Within r2SCAN+D4, In$_{2}$BPBi$_{2}$ [I$\bar{4}$m2] (remark: doubtful: it includes the strain energy of another functional's geometry) is found to have an energy of formation of 0.27 eV/atom.
Cs$_{2}$KCu$_{3}$AsP [R3m] was studied in SCAN (remark: doubtful: it includes the strain energy of another functional's geometry), where its energy of formation equals -0.32 eV/atom.
PdNiSi [P4/nmm] was studied in MACE-MPA-0 (machine-learned potential), where its energy of formation equals -0.64 eV/atom.
Within r²SCAN, Cu$_{2}$AuGaSe$_{4}$ [I$\bar{4}$2m] is found to have an energy of formation of -0.31 eV/atom.